{"compound": "MgTiSiO5", "space_group": "Cc, #9", "method": "r2SCAN", "effective hole mass mh along the reciprocal axis a* [mₑ]": 2.7, "mh* along c [mₑ]": 8.1, "hole effective mass along the b axis [mₑ]": 10}
{"compound": "In2NpCl8", "space_group": "C2/m, #12", "method": "r2SCAN+rVV10", "electron DOS effective mass [mₑ]": 12, "conduction band effective density of states Nc at room temperature [cm⁻³]": 1.1e+21, "energy offset of the next same-spin conduction band [eV]": 0.02, "energy separation to the opposite-spin conduction band minimum [eV]": 0.62, "mh [mₑ]": 2.4, "density of states effective mass of holes [mₑ]": 2.3}
{"compound": "Mg2ZnBi2", "space_group": "Ibam, #72", "method": "r2SCAN+rVV10", "Mg-site Vzz [×10²¹ V/m²]": 0.44, "Mg quadrupolar asymmetry parameter ηQ": 0.12, "magnitude of e²qQ/h at the Mg site [MHz]": 2.14, "highest NQR transition frequency for Mg [MHz]": 0.640, "Zn-site Vzz [×10²¹ V/m²]": 0.98, "Zn quadrupolar asymmetry parameter ηQ": 0.25}
{"compound": "Cr4Rh3Ir2", "space_group": "C2/m, #12", "method": "r2SCAN", "mean Cr Bader volume [Å^3]": 10.0, "mean Rh Bader volume [Å^3]": 15.6, "mean Ir Bader volume [Å^3]": 18.1}
{"compound": "Fr2RbTlBr6", "space_group": "Fm-3m, #225", "method": "r2SCAN+rVV10", "electron effective mass [mₑ]": 0.47}
{"compound": "C11H8N4O7", "space_group": "P-1, #2", "method": "r2SCAN+rVV10", "electron effective mass at 4° from the normal to the ac plane [mₑ]": 4.9, "effective electron mass at 3° to the ab-plane normal [mₑ]": 9.4, "effective electron mass at 3° to the a direction [mₑ]": 25}
{"compound": "Au2InAlTe4", "space_group": "I-4, #82", "method": "r2SCAN+rVV10", "n(Te 5s) per atom summed over filled states": 1.7, "occupied Te 5s band center relative to the valence band maximum [eV]": -11.88, "n(Te 5p) per atom summed over filled states": 4.4, "occupied Te 5p band center relative to the valence band maximum [eV]": -3.36}
{"compound": "HfZrMnCo", "space_group": "P4mm, #99", "method": "r2SCAN", "max. atomic-sphere spin moment ms [μB]": 3.38}